Calculated properties

According to PBEsol on HSE06 geometries, the N–vacancy complex (N_O–V_Zn) in IGZO (space group P2/m) (Ga and Zn ordered in rows, charge -2, spin 1/2, on the O site with 2 Ga and 2 Zn at a mean 2.03 Å, about Cs symmetry, nucleus: Zn with 1 N at 1.95 Å and 4 O at 2.00 to 2.15 Å, 1.95 Å from the atom with the most spin) (remark: the isotropic part lacks core polarization) has an isotropic ⁶⁷Zn hyperfine coupling a of -28.7 MHz and an axial ⁶⁷Zn hyperfine coupling b (A∥ = a + 2b) of -1.88 MHz. According to DD-PBE0 on HSE06 geometries, the Si–vacancy complex (Si_Zn–V_Zn) in zinc(II) oxide (charge +2, spin 1, about Cs symmetry, nucleus: Zn with 4 O at 1.94 to 2.00 Å, 2.0 Å from the atom with the most spin, mean of 2 alike, the lower in isotropic coupling's size of 2 such) (remark: the isotropic part lacks core polarization) has an isotropic ⁶⁷Zn hyperfine coupling a of -9.70 MHz and an axial ⁶⁷Zn hyperfine coupling b (A∥ = a + 2b) of -0.97 MHz.